First-principles data

At the collision-limit rate theory on ωB97M-V//ωB97X-D3(BJ) level, ScHBr2 + BH3 → ScH2Br + BH2Br (gas-phase ligand exchange) (remark: not checked against measurements; no saddle was found, and the real rate may be far lower; the pair may be trapped as a complex) shows a log10 of an upper bound on the rate constant in cm³ molecule⁻¹ s⁻¹ (100 °C, high-pressure limit) of -27.6, a log10 of an upper bound on the rate constant in cm³ molecule⁻¹ s⁻¹ (200 °C, high-pressure limit) of -23.6, a log10 of an upper bound on the rate constant in cm³ molecule⁻¹ s⁻¹ (300 °C, high-pressure limit) of -20.9 and a log10 of an upper bound on the rate constant in cm³ molecule⁻¹ s⁻¹ (400 °C, high-pressure limit) of -19.0.

At the HSE06 on r2SCAN geometries level, a Zn atom (neighbours O at 1.91, 1.97 and 1.99 Å; H at 1.73 Å; nearest metal In at 2.95 Å; 1.73 Å from the defect) at interstitial H (charge -1; as H on metal; nearest metals Zn at 1.7 Å, In at 1.9 Å, In at 3.1 Å, Zn at 3.2 Å and In at 3.2 Å) in amorphous In-Ga-Zn oxide (In:Ga:Zn = 4:1:1) (remark: such values missed their lab check; a learned potential made the glass; usually not the lowest form at this charge) shows a quadrupole coupling C_Q of ⁶⁷Zn of -20.0 MHz and a field-gradient asymmetry η of 0.71.